L12 FeAu$_{3}$; EAM (force field) (remark: not the ground state); longitudinal speed of sound in a polycrystal: 3.745 km/s; transverse speed of sound in a polycrystal: 1.642 km/s; elastic Debye temperature: 221.3 K
AuZn$_{2}$ (Fm$\bar{3}$m); WC; density of states within about 0.2 eV of the Fermi level: 0.359 states/eV per atom; mean Fermi velocity: 11.42 10⁵ m/s